DFT results

monoclinic Al1 Au2 Pd8 [#12] / r2SCAN / bulk modulus: 177 GPa
orthorhombic Ba1 Pd2 Sn1 [#59] / PBEsol / shear modulus: 17 GPa / Young's modulus: 47 GPa
orthorhombic Ba3 Cr1 O6 [#36], (0 1 0) facet, without spin polarization / r²SCAN+U / surface energy: 0.3 J/m²
hexagonal Al1 N3 Sc2 Ti2 [#194] / r2SCAN / volume: 12 Å³ per atom
tetragonal Ga1 La5 Te4 [#87] / Eliashberg theory (on r²SCAN's linear response, with PBEsol's spin-orbit correction) / Sommerfeld coefficient γ in r2SCAN, with any correction for spin-orbit coupling: 13.32 mJ/(mol K²) / superconducting temperature by anisotropic Eliashberg theory in r2SCAN, with any correction for spin-orbit coupling: 0.0 K / electron-phonon coupling λ: 0.27 / superconducting temperature by isotropic Eliashberg theory in r2SCAN, with any correction for spin-orbit coupling: 0.0 K / product of λ and the phonons' mean square energy in r2SCAN, with any correction for spin-orbit coupling: 44 meV² / logarithmic mean energy of the phonons that couple in r2SCAN, with any correction for spin-orbit coupling: 11.6 meV
monoclinic In2 Se1 Te2 [#9] / strained cells' levels (r²SCAN, without spin-orbit coupling) / holes' deformation potential: 2.0 eV
CuVO(SeO3)2 [P21/c] / r²SCAN+U / energy of formation: -1.3 eV per atom
tetragonal Ag2 Ba1 S4 Si1 [#121], (0 0 1) facet / r²SCAN+rVV10 / surface energy: 0.5 J/m²
ThAsTe [P4/nmm] / r²SCAN+rVV10 / energy of formation: -1.4 eV per atom
hexagonal Ge1 Ti2 [#194] / r²SCAN+rVV10 / shear modulus: 86 GPa / Young's modulus: 213 GPa
sanmartinite (zinc tungstate) / HSE06 / lattice thermal conductivity in its best direction at 300 K by the Boltzmann equation in HSE06: 5.53 W/(m K)
monoclinic Na3 O6 Sr2 Ta1 [#12] / PBE0, of the electrons alone, at long wavelengths / birefringence: 0.127 / refractive index: 1.763
Ti4WIr3 [I4/mmm] / Meep, on r²SCAN / wire-grid extinction ratio at 248 nm: 32.7 dB / wire-grid transmittance at 248 nm: 54 %
defect chalcopyrite cadmium gallium selenide / HISS / theoretical band gap by HISS: 2.78 eV / theoretical excess of the least direct gap over the band gap by HISS: 0.00 eV [lab value: band gap 2.43 eV (defect chalcopyrite, 298 K)]
HgCd2S3 [Fdd2] / r²SCANh / net moment: 0.0 μB per atom
CCl2F2 [Fdd2], (131) surface / r²SCAN+rVV10 / surface energy: 0.1 J/m²